* C10H8Br2CuN2 (C2/c): r2SCAN+rVV10 ΔH_f -0.07 eV atom⁻¹
* CaInGaO4 (Cmcm): r2SCAN shifted to the HSE06 gap refractive index n (λ → ∞) 1.86, ε_∞ 3.45, n at 589 nm 1.90, birefringence in the long-wavelength limit 0.091, 589 nm birefringence 0.093, V-number 23
* CrAl5 (R-3c): r²SCAN largest spin magnetic moment in an atom-centered sphere 1.97 μB, mean spin splitting ⟨ΔE_s⟩ of the filled bands (topmost 1 eV) 0.066 eV, average spin splitting within 1 eV above the conduction band minimum 0.093 eV, maximal spin polarization P of the charge current 0.0 %, energy change from the most favourable altermagnetic order to the most favourable competing order 24 meV per magnetic atom
* CsZn2In2F7 (R32): r2SCAN shifted to the HSE06 gap refractive index n (λ → ∞) 1.79, ε_∞ 3.19, n at 589 nm 1.91, birefringence in the long-wavelength limit 0.187, 589 nm birefringence 0.297, optical absorption edge at 1 μm⁻¹ (direct transitions only) 3.00 eV
* CaFe2(PO4)2(OH) (Pbam): r2SCAN+U theoretical min. direct gap 0.65 eV
* TaO2Cl (Cmcm): r2SCAN+rVV10 a-axis hole mass m_h,a 1.0 m0, c-axis hole mass m_h,c 6.8 m0, m*_h,b 12 m0
* Ca2HfPt7P3 (I-4m2): r²SCAN absolute value of the nuclear quadrupole coupling constant of hafnium 152 MHz, Hf NQR frequency ν_NQR (highest line) 32.5 MHz
* La2AsO2 (I4/mmm): r²SCAN unscreened plasma frequency 3.64 eV, root-mean-square Fermi velocity 7.18 ×10⁵ m/s, λ × ρ_0 26.6 ×10⁻¹⁶ Ω m², lowest free-carrier plasma energy 0.18 eV, ω_p,max 4.46 eV, resistivity–mean free path product along the best axis 17.7 ×10⁻¹⁶ Ω m²
* NbMnP2 (Pnma): r²SCAN absolute value of the nuclear quadrupole coupling constant of manganese 12.8 MHz, Mn NQR frequency ν_NQR (highest line) 3.78 MHz
* Cs2ZnCoO4 (Fddd): r2SCAN+U ΔH_f -1.36 eV atom⁻¹
* MgIr3B (R-3m): r²SCAN interband part of Im ε(ω) at a photon energy of 0.5 eV 33, interband part of Im ε(ω) at a photon energy of 0.75 eV 44, interband part of Im ε(ω) at a photon energy of 1 eV 47, interband part of Im ε(ω) at a photon energy of 1.25 eV 48, interband part of Im ε(ω) at a photon energy of 1.5 eV 34, interband part of Im ε(ω) at a photon energy of 2 eV 18
* Hf2MoZn (P4/mmm): r²SCAN worst-axis ρ_0λ 13.7 ×10⁻¹⁶ Ω m²
* Li6Ir2O7 (P-1): r²SCAN ΔH_f -1.60 eV atom⁻¹
* Sr(NH3)2Br2 (C2/m): r2SCAN+rVV10 ΔH_f -0.95 eV atom⁻¹
* Y2Ag2In (P4/mbm): r²SCAN spectral reflectance R(λ) at 450 nm 49 %, spectral reflectance R(λ) at 550 nm 47 %, spectral reflectance R(λ) at 633 nm 54 %, spectral reflectance R(λ) at 650 nm 55 %
* C3H7BaN3O3S3 (P21/c): r2SCAN + spin-orbit coupling spin splitting of the valence band 0.00 meV, VB spin-splitting coefficient α 0.00 eV Å, conduction-band spin splitting 0.00 meV, spin-splitting parameter α of the conduction band 0.00 eV Å
* AgF3 (Im-3): r²SCAN conduction-band density-of-states effective mass 3.9 m0, conduction band effective density of states N_c at room temperature 1.9e+20 cm^-3, splitting between the lowest CB and the next like-spin CB 0.00 eV, hole effective mass 0.53 m0, DOS effective mass m*_DOS (holes) 4.3 m0, VB effective density of states at room temperature 2.2e+20 cm^-3
* BaAl2TiO6 (C2/c): r²SCAN stiffness matrix element C44 26.1 GPa, stiffness matrix element C55 47.8 GPa, stiffness matrix element C66 34.9 GPa, stiffness matrix element C15 -23.7 GPa, stiffness matrix element C25 -13.1 GPa, stiffness matrix element C35 -9.9 GPa
* NaFe2I8 (C2/m): r2SCAN+U+rVV10 N_3d(E_F) of Fe in states/(eV·Fe atom) 0.050, N_5p(E_F) of I in states/(eV·I atom) 0.42
* C17H9ClN2O2 (P-1): r2SCAN+rVV10 effective mass of holes in a direction inclined at 16° to [10−1] 3.3 m0, hole effective mass at 15° from the normal to the ac plane 37 m0
* LaAg2BiO2S2 (P4mm): r2SCAN + spin-orbit coupling spin splitting of the valence band 9 meV, VB spin-splitting coefficient α 0.26 eV Å, conduction-band spin splitting 0.00 meV, spin-splitting parameter α of the conduction band 0.11 eV Å
* Nb4Mo3Re (Pmmm): r²SCAN DOS at the Fermi level 0.53 per eV per atom
* Y2Ni3Ge2 (C2/m): r²SCAN shear modulus 49.3 GPa, Young's modulus of elasticity 130 GPa, Poisson's coefficient ν 0.32, calculated density 7.14 g cm⁻³, inverse volume compressibility 117 GPa, universal anisotropy index (5G_V/G_R + K_V/K_R − 6) 0.91
* DyAgSi (P-62m): r²SCAN volume-normalised absorption cross-section of a small spherical particle in water over 400–700 nm 11 μm²/μm³, volume-normalised absorption cross-section of a small spherical particle in water over 700–1350 nm 4.0 μm²/μm³